{"compound": "AlBiO6ScTi", "space_group": "R3", "method": "SevenNet-0 (machine-learned potential)", "remark": "doubtful: the cell and its end members may not have kept one structure", "ΔH_mix relative to Sc2BiAlO6 (R3) and Ti2BiAlO6 (R3) [meV/atom]": 10.51}